Calculations on orthorhombic HfSiC2 (space group Pmn21) with DFT-PBEsol yield an average DOS within approximately ±0.2 eV of the Fermi level of 0.170 states/eV per atom. With DFT-r2SCAN, we obtain for Pd6Ge2S (space group P-62m) an average DOS within approximately ±0.2 eV of the Fermi level of 0.354 states/eV per atom. With PBEsol+SOC, we obtain for rhombohedral Zr2VIn3 (space group R-3m) an average DOS within approximately ±0.2 eV of the Fermi level of 0.820 states/eV per atom, a largest atomic spin magnetic moment of 1.022 μB and a maximum absolute m_orb over all atomic sites of 0.050 μB. Calculations on Ti4Al3 (space group P6/mmm) with DFT-HSE06 yield an average DOS within approximately ±0.2 eV of the Fermi level of 0.388 states/eV per atom. Calculations on tetragonal Ta4GaSi (space group I422) with DFT (LDA) yield an average DOS within approximately ±0.2 eV of the Fermi level of 0.569 states/eV per atom. With DFT-HSE06, we obtain for tetragonal MoRu2RhAl2 (space group P4mm) an average DOS within approximately ±0.2 eV of the Fermi level of 0.399 states/eV per atom. With DFT-PBEsol, we obtain for hexagonal MgHf2B6 (space group P6/mmm) an average DOS within approximately ±0.2 eV of the Fermi level of 0.160 states/eV per atom, a Hill-averaged shear modulus GH of 211.7 GPa, a Hill-averaged Young's modulus of 482.8 GPa, an elastic stiffness c11 of 549.4 GPa, an elastic stiffness c12 of 79.34 GPa and an elastic stiffness c13 of 83.17 GPa. With DFT-r2SCAN, we obtain for orthorhombic VSi2 (space group Fddd) (biaxially strained by -1% in the (100) plane) an average DOS within approximately ±0.2 eV of the Fermi level of 0.434 states/eV per atom, a strain-induced change in total energy of 3.606 meV per atom and an average in-plane stress (tensile positive) of -4.730 GPa. Calculations on HfTaRh6 (space group P4/mmm) with DFT-r2SCAN yield an average DOS within approximately ±0.2 eV of the Fermi level of 0.593 states/eV per atom. Calculations on tetragonal Zr4AuZn3 (space group P4/mmm) with DFT-HSE06 yield an average DOS within approximately ±0.2 eV of the Fermi level of 0.460 states/eV per atom. Calculations on orthorhombic NbRuRhPt (space group Pmmm) with DFT-PBEsol yield an average DOS within approximately ±0.2 eV of the Fermi level of 0.541 states/eV per atom and an average electron speed at the Fermi level of 5.210 10⁵ m/s. With SCAN, we obtain for cubic VFeCoGa (space group F-43m) (+1.6% biaxial strain in (001), no Poisson relaxation) (remark: doubtful) an average DOS within approximately ±0.2 eV of the Fermi level of 0.617 states/eV per atom, an average electron speed at the Fermi level of 2.233 10⁵ m/s, a spin polarisation in the vicinity of the Fermi level of 35.79 % and a largest atomic spin magnetic moment of 1.273 μB. Calculations on tetragonal Ti3Zn2In (space group P4/mmm) with r2SCAN-L yield an average DOS within approximately ±0.2 eV of the Fermi level of 1.074 states/eV per atom. Calculations on orthorhombic V3Cu (space group Cmmm) (at a pressure of 20 GPa) with WC yield an average DOS within approximately ±0.2 eV of the Fermi level of 0.824 states/eV per atom and an average electron speed at the Fermi level of 3.547 10⁵ m/s. With TM, we obtain for tetragonal TiZr2Al (space group I4/mmm) (in the ScZr2Al lattice) an average DOS within approximately ±0.2 eV of the Fermi level of 1.010 states/eV per atom and an average electron speed at the Fermi level of 2.708 10⁵ m/s. With AM05, we obtain for tetragonal Ba4Zn (space group I4/m) an average DOS within approximately ±0.2 eV of the Fermi level of 1.301 states/eV per atom. Calculations on cubic perovskite SrFeO3 (space group Pm-3m) (biaxially strained by +1.5% in the (110) plane) with rVV10 yield an average DOS within approximately ±0.2 eV of the Fermi level of 0.247 states/eV per atom, a spin polarisation in the vicinity of the Fermi level of -29.71 %, a largest atomic spin magnetic moment of 2.838 μB, a strain-induced change in total energy of 4.670 meV per atom and an average in-plane stress (tensile positive) of 4.575 GPa. In experiments on unstrained SrFeO3 (cubic perovskite, Pm-3m), the ordered moment is 2.7 μB (for Fe, spiral order, near-stoichiometric oxygen). With DFT-HSE06, we obtain for orthorhombic V4NiPd (space group Cmmm) (biaxially strained by -3% in the (001) plane) an average DOS within approximately ±0.2 eV of the Fermi level of 0.702 states/eV per atom, a strain-induced change in total energy of 11.07 meV per atom and an average in-plane stress (tensile positive) of -4.222 GPa. Calculations on TiZr2Ru (space group I4/mmm) with GAM yield an average DOS within approximately ±0.2 eV of the Fermi level of 1.080 states/eV per atom. With DFT-HSE06, we obtain for trigonal AgCuAl (space group P-3m1) (in the PtCuAl lattice) an average DOS within approximately ±0.2 eV of the Fermi level of 0.163 states/eV per atom. Calculations on rhombohedral Sn2GeSi (space group R3m) with DFT (LDA) yield an average DOS within approximately ±0.2 eV of the Fermi level of 0.082 states/eV per atom. With rVV10, we obtain for LaSiAl (space group P63/mmc) (on the lattice of LaGaAl) (remark: doubtful) an average DOS within approximately ±0.2 eV of the Fermi level of 0.355 states/eV per atom. With DFT-r2SCAN, we obtain for orthorhombic TiCuZnGa (space group Pmmm) an average DOS within approximately ±0.2 eV of the Fermi level of 0.646 states/eV per atom, an average electron speed at the Fermi level of 3.926 10⁵ m/s, a Drude plasma energy ħω_p averaged over directions of 4.801 eV and a ⟨ρλ⟩ (orientational average) of 10.12 10⁻¹⁶ Ω m². Calculations on Hf2WPd (space group P4/mmm) (+4.5% uniaxial strain along [110]) with DFT-PBEsol yield an average DOS within approximately ±0.2 eV of the Fermi level of 0.729 states/eV per atom, an average electron speed at the Fermi level of 3.929 10⁵ m/s, a strain-induced change in total energy of 21.64 meV per atom and an applied uniaxial stress (σ > 0 for tension) of 8.150 GPa.